Calculated properties

formula & symmetry & system & functional & remark & result \\
\hline
A15 Mo$_{3}$Ge & - & Al at the Ge position, 25% Al & r²SCAN & - & a 4.942 Å; mean dopant-site bond length (CN = 12) 2.765 Å; relative change in volume per atom 0.118 % \\
Ag1 Cu1 & No. 65 & - & EAM (force field) & - & mean atomic volume 14.5 Å3/atom \\
ordered SrZnIn$_{1.5}$Ga$_{1.5}$ & No. 5 & - & LDA & doubtful: it includes the strain energy of another functional's geometry & formation energy from the elements -0.37 eV per atom \\
Br6 Ca2 Hg1 & No. 12 & free-standing 2D crystal, 2 layers & r2SCAN+D3(BJ) & - & directional harmonic mean hole mass ⟨1/m$_{h}$*⟩⁻¹ 0.940 m_0 \\
Rh2ZnIn2 & P4/mbm & neutral In vacancy, 30-atom cell, from the pure elements & r²SCAN & doubtful & defect formation energy 1.86 eV \\
ordered W$_{0.5}$Mo$_{0.5}$STe & No. 164 & - & HSE06 & - & theoretical E$_{LUMO}$ − E$_{HOMO}$ 0.065 eV \\
Br3 Cu1 K2 & No. 62 & neutral Br vacancy (site 1 of 3), 48-atom cell & PBEsol & - & M$_{tot}$ per cell 1 Bohr magnetons; largest atomic spin magnetic moment 0.141 Bohr magnetons \\
GaBSi4P2 & I-4 & - & M06-SX & - & theoretical band gap 0.77 eV \\
Ir2 La1 O14 Y5 & No. 12 & - & r²SCAN & - & average nearest-neighbor distance around La (CN = 4) 2.427 Å; average nearest-neighbor distance around Y (CN = 4) 2.269 Å \\
S2 Sn1 & No. 12 & Te at the S position, 1 in 24 & r2SCAN+rVV10 & doubtful: it includes the strain energy of another functional's geometry & substitutional energy 0.64 eV \\
Au1 Cl2 K1 & No. 12 & - & PET-OMat-S (machine-learned potential) & - & formation energy from the elements -1.27 eV per atom \\
D024 TiPt$_{3}$ & No. 194 & Hf at the Ti position (site 2 of 2), 1 in 8 & PBEsol & - & substitutional energy -0.74 eV \\
Mo4 W5 & No. 139 & (110) surface, 13.3 Å film & r²SCAN & - & γ$_{surf}$ 3.21 J m⁻² \\
ordered SnS$_{1.5}$Te$_{0.5}$ & - & Sb at the S position (site 2 of 3) in a sheet, 1 in 18 & r²SCAN & doubtful & WF 5.70 eV \\
F6 Mn1 Ti1 & No. 225 & neutral Ti vacancy, 32-atom cell & PBEsol & - & M$_{tot}$ per cell 16 Bohr magnetons; largest atomic spin magnetic moment 4.085 Bohr magnetons \\
Cu1 Ru1 Zn2 & No. 123 & neutral Cu vacancy, 32-atom cell, from the pure elements & rMS-RPBEl & doubtful: it includes the strain energy of another functional's geometry & defect formation energy 0.98 eV \\